Simulation summary

- substitutional P_Si at the coincidence-site interface of C54-structure TiSi2(001) with bcc-Ta(110), substituting for Si 0.7 Å from the interface plane, one solute atom per 1.18 nm², matched at 6:15 surface cells, rotated by 10.7°, Ta strained by 1.6% and 0.2%, with a the shortest axis and c the longest: r2SCAN (remark: not checked against measurements; an idealized interface, with no sites tried inside the Ta) segregation energy from a substitutional site in bulk TiSi2 (negative if bound) -0.23 eV
- (101)-oriented alpha-cristobalite SiO2 with 4.9 Q3 Si-OH surface sites per nm², band of the symmetric C-H stretch of CH3 bonded to Hf (one mode per cell) at the reacting site after the step O-H* + Hf(MeCp)2Me(OMe) → O-Hf(MeCp)Me(OMe)* + MeCpH, 1.6 nm² surface cell: r²SCAN+rVV10 (remark: the product may have lower forms) mean length of the stretching bonds 1.097 Å, Cartesian force constant between the bond's two atoms (along the bond) 29.4 eV/Å²
- Rh(C2H4)2Cp adsorbed on Rh(211) precovered with 11.2 H per nm², supercell area of 1.78 nm²: rev-vdW-DF2 net Bader charge on the adsorbate -0.12 e, work function change on adsorption -1.01 eV, highest harmonic wavenumber of the adsorbate 3098 cm-1
- product complex of the gas-phase protolysis Mo((CH3)3CN)2(N(CH3)2)2 + CH3OH → Mo((CH3)3CN)2(N(CH3)2)(CH3O) + HN(CH3)2, multiplicity = 1: ωB97X-D3(BJ) entropy at 298 K and 1 bar relative to the separated reactants -188.4 J/(mol K), total Hirshfeld charge on the first reactant's atoms 0.14 e
- dangling bond on a Ga atom bonded to three N, with O added, near the interface of SiO2 on the polar orientations of GaN, distance from interface 1 0.7 Å, within GaN, (0001) Ga-face in contact with SiO2: r2SCAN (remark: one site in one model; the site was built around H, so may be tight; a lower structure may be missing; the passivant also bonds to other atoms; not checked against measurements) passivation reaction energy (negative if exothermic) exchanging atoms with O2 molecules (Fermi level at mid-gap of GaN) -1.07 eV, passivation reaction energy (negative if exothermic) from H2O, releasing H2 (Fermi level at mid-gap of GaN) 1.41 eV
- amorphous In-Ga oxide (In:Ga = 3:1), O atom (neighbours Ga at 1.85 Å (which has 4 O), In at 2.14 Å (5 O), In at 2.18 Å (5 O); 2.61 Å from the defect) at an O vacancy (charge 0; the missing O was bonded to 3 In and 1 Ga; nearest metals In at 1.5 Å, In at 2.4 Å, Ga at 2.5 Å, In at 2.6 Å and In at 2.8 Å), 1 eV broadening, energy scale calibrated to ZnO's measured peak: r²SCAN with half a core hole (remark: such values missed their lab check; a learned potential made the glass; it may ionize in a larger cell; includes a lasting rearrangement of the glass) peak energy of the O K-edge absorption (5th of 6 peaks) 540.9 eV, peak energy of the O K-edge absorption (6th of 6 peaks) 546.8 eV
- α-Al2O3(0001) hydroxylated to 5.1 terminal OH/nm² and 5.1 bridging OH/nm², reaction O-H* + InMe3 → O-InMe2* + CH4 (first ligand exchange), cell area 1.37 nm²: HSE06-D3(BJ)//r²SCAN+rVV10 (remark: not checked against measurements) adsorption energy before reaction (negative if bound) -0.93 eV, reaction energy (from the separated reactants to the separated products) -2.47 eV, reaction energy (from the separated reactants to the adsorbed products, before desorption) -2.02 eV
- layered hexagonal (held flat) GaN with Ca on 8.33% of the cation sites and Ti on 8.33% of the cation sites, clamped to the wurtzite phase's (0001) plane at +2% biaxial strain, one quasi-random Ga40Ca4Ti4N48 cell: PBEsol (remark: not checked against measurements) energy relative to the wurtzite film 334.8 meV per formula unit